DFT results

crystal & case & theory & remark & thermochemical threshold at 0 K [eV] \\
\hline
the gas-phase dissociative electron attachment e⁻ + InMe(SH) → In(SH) + CH3⁻ & - & B2GP-PLYP-D3(BJ)//ωB97X-D3(BJ) & not checked against measurements & 0.77 \\
gas-phase dissociative electron attachment e⁻ + AgCl(PMe3) → AgCl⁻ + PMe3 & - & ωB97M-V//ωB97X-D3(BJ) & not checked against measurements & 0.34 \\
gas-phase ion-pair formation e⁻ + Mo(NtBu)H2 → Mo(NtBu)H⁺ + H⁻ + e⁻ & - & ωB97M-V//ωB97X-D3(BJ) & not checked against measurements & 8.59 \\
dissociative electron attachment to gas-phase GeN producing Ge⁻ and N & parent molecule: germanium mononitride & ωB97M-V//ωB97X-D3(BJ) & not checked against measurements & 2.30 \\
the gas-phase dissociative ionization e⁻ + GeH2(OH)2 → GeH2(OH) + OH⁺ + 2 e⁻ & - & PBE0-D3(BJ)//ωB97X-D3(BJ) & not checked against measurements & 17.25 \\
gas-phase DEA reaction SiF$_{3}$Br + e⁻ → SiF$_{3}$ + Br⁻ & - & CCSD(T)//ωB97X-D3(BJ) & not checked against measurements & 0.99 \\
gas-phase electron-impact dissociative ionization NbI + e⁻ → Nb⁺ + I + 2e⁻ & - & B2GP-PLYP-D3(BJ)//ωB97X-D3(BJ) & not checked against measurements; includes a large, rough spin-orbit shift; an atom's spin-orbit lowering may be too small & 10.02 \\
gas-phase reaction e + MnF$_{4}$ → MnF$_{3}$ + F⁺ + 2e & - & CCSD(T)//ωB97X-D3(BJ) & not checked against measurements; some of this molecule's thresholds have a large triples correction & 19.66 \\
dissociative electron attachment to gas-phase WOCl$_{3}$ yielding WCl$_{3}$⁻ + O & - & ωB97M-V//ωB97X-D3(BJ) & not checked against measurements & 5.02 \\
gas-phase dissociative electron attachment e⁻ + CoH(chd) → Co(chd)⁻ + H & chd: 1,3-cyclohexadiene & ωB97M-V//ωB97X-D3(BJ) & not checked against measurements; a ground state's spin is unsure & 2.76 \\
gas-phase dissociative ionization e⁻ + TiCpBr2 → TiCpBr + Br⁺ + 2 e⁻ & - & ωB97M-V//ωB97X-D3(BJ) & not checked against measurements & 15.29 \\
formation of the SiH$_{3}$⁺/Sb(SiH$_{3}$)⁻ ion pair in electron collisions with free Sb(SiH$_{3}$)$_{2}$ molecules & - & r²SCAN-D4//ωB97X-D3(BJ) & not checked against measurements & 8.94 \\
the gas-phase dissociative ionization e⁻ + Ti(NH2)4 → Ti(NH2)3 + NH2⁺ + 2 e⁻ & - & r²SCAN-D4//ωB97X-D3(BJ) & not checked against measurements & 14.73 \\
gas-phase dissociative electron attachment e⁻ + GeH3(OMe) → GeH2(OMe)⁻ + H & - & PBE0-D3(BJ)//ωB97X-D3(BJ) & not checked against measurements & 1.61 \\
gas-phase electron-impact dissociative ionization e + HfFCl$_{2}$ → HfCl$_{2}$⁺ + F + 2e & - & ωB97M-V//ωB97X-D3(BJ) & not checked against measurements & 14.31 \\
gas-phase reaction e + YCl$_{2}$(NCO) → YCl(NCO) + Cl⁺ + 2e & - & r²SCAN-D4//ωB97X-D3(BJ) & not checked against measurements & 18.34 \\
gas-phase dissociative ionization e⁻ + disilazane → SiH3NH⁺ (rearranged) + SiH3 + 2 e⁻ & - & CCSD(T)//ωB97X-D3(BJ) & not checked against measurements & 10.48 \\
gas-phase ion-pair formation e⁻ + Ga(vinyl)2 → Ga(vinyl)⁺ + C2H3⁻ + e⁻ & - & CCSD(T)//ωB97X-D3(BJ) & not checked against measurements & 9.04 \\
RuCl(g) + e⁻ → Ru(g) + Cl⁻(g) & - & B2GP-PLYP-D3(BJ)//ωB97X-D3(BJ) & not checked against measurements; includes a large, rough spin-orbit shift; an atom's spin-orbit lowering may be too small & 0.16 \\
gas-phase electron-impact dissociative ionization e + TaOF → TaO⁺ + F + 2e & - & CCSD(T)//ωB97X-D3(BJ) & not checked against measurements & 13.84 \\
the gas-phase dissociative ionization e⁻ + CH3OO → O2 + CH3⁺ + 2 e⁻ & parent molecule: methylperoxyl radical & r²SCAN-D4//ωB97X-D3(BJ) & not checked against measurements & 11.21 \\
dissociative electron attachment to gas-phase PtCl$_{2}$ yielding PtCl⁻ + Cl & - & PBE0-D3(BJ)//ωB97X-D3(BJ) & not checked against measurements & 1.48 \\
gas-phase electron-impact dissociative ionization e + TaO(OH) → Ta(OH)⁺ + O + 2e & - & B2GP-PLYP-D3(BJ)//ωB97X-D3(BJ) & not checked against measurements; a ground state's spin is unsure & 15.10 \\
the gas-phase dissociative ionization e⁻ + SiFBr → SiF⁺ + Br + 2 e⁻ & - & CCSD(T)//ωB97X-D3(BJ) & not checked against measurements & 11.23 \\